First-principles data

- Ca4IrSb (C2/c, monoclinic): DFT (r2SCAN) formation energy -0.68 eV per atom
- AgAuGa4 (P4/mmm, tetragonal): DFT (r2SCAN) formation energy -0.07 eV per atom
- CeNiSe3Tl (P2_1/m, monoclinic): r²SCAN+rVV10 formation energy -1.09 eV per atom
- CeHgLaO2 (I4mm, tetragonal): DFT (r2SCAN) formation energy -2.65 eV per atom